DFT results

optB88-vdW//rev-vdW-DF2 gives NH2* on CH2CHCH2-precovered Mo(110), 1.8 CH2CHCH2 nm⁻² (1.12 nm² cell) (remark: the same calculation in rev-vdW-DF2 missed its lab check on clean surfaces) a formation energy (against NH3(g) and H2(g)) of -1.24 eV and a change in adsorption energy from the clean surface (positive if weaker) of 0.03 eV.
r2SCAN+rVV10 gives Al0.67Sc0.33N (wurtzite), B content 8.33% of cation sites ((0001) film at -3% biaxial strain, one quasi-random Al28Sc16B4N48 cell) (remark: not checked against measurements) a lattice constant a of 3.148 Å and a lattice constant c of 5.095 Å.
scalar-relativistic r2SCAN predicts that the H + He system (two neutral atoms in free space) (lowest electronic state found, the interaction energy over the bare nuclei's repulsion) (remark: not checked against measurements) has a screening function (2 Å apart) of 0.00566 and a screening function (2.2 Å apart) of 0.00315.
r2SCAN+rVV10 predicts that the reaction O-H* + (O)2HfCl2* → (O)3HfCl* + HCl (later ligand exchange; following O-H* + HfCl4 → O-HfCl3* + HCl and then O-H* + O-HfCl3* → (O)2HfCl2* + HCl; the grafted Hf is bonded to three O of the surface; one surface proton has also moved) on hydroxylated monoclinic-phase HfO2 (001), bridging OH site density 7.6 per nm² (1.06 nm² cell) (remark: may be largely strain) has a zero-point correction to the reaction energy (to the separated products) of -0.14 eV.
rev-vdW-DF2 gives the CH3OH + Cl → CH3O + HCl reaction with all species adsorbed on Co(0001) a O-H distance in the transition state (breaking bond) of 1.99 Å, a H-Cl distance in the transition state (forming bond) of 1.33 Å, a magnitude of the transition state's imaginary frequency (rigid slab) of 179 cm-1, a net Bader charge on the adsorbate in the transition state of -0.60 e and a zero-point correction to the forward barrier of -0.15 eV.
transition-state theory on optB88-vdW//r2SCAN+rVV10 gives the reaction Ru(tmm)(CO)3 → C7H5O3Ru* + H* (by C-H scission; Ru(tmm)(CO)3 = tricarbonyl(trimethylenemethane)ruthenium) at a full inhibitor layer of pentanenitrile (bound by BuCN → C5H8N* + ½ H2; 2.5 per nm²) on bare Ru(0001) (1.57 nm² cell, gas at 10 Pa) (remark: not checked against measurements; with estimated vibrations) a Arrhenius activation energy of the reaction from the adsorbed state (250 °C) of 1.11 eV, a log10 of the rate constant of the reaction from the adsorbed state in s⁻¹ (250 °C) of 1.8, a log10 of the reverse rate constant in s⁻¹ (250 °C) of 9.3 and a log10 of the reaction probability per collision (250 °C) of -8.7.
r²SCAN gives an O atom (bonded to 2 In, 1 Ga and 1 Zn; 2.92 Å from the defect) at interstitial H (charge -1; as H on metal; nearest metals Zn at 1.6 Å, Zn at 1.7 Å, In at 3.2 Å, In at 3.2 Å and Ga at 3.3 Å) in amorphous InGaZnO4 (remark: such values missed their lab check; a learned potential made the glass; usually not the lowest form at this charge) a quadrupole coupling C_Q of ¹⁷O of -2.99 MHz and a field-gradient asymmetry η of 0.16.
ωB97M-V//ωB97X-D3(BJ) gives the HfF2Cl + Cl⁻ channel of DEA to gaseous HfF2Cl2 (remark: not checked against measurements) a thermochemical threshold energy at 0 K of 1.71 eV.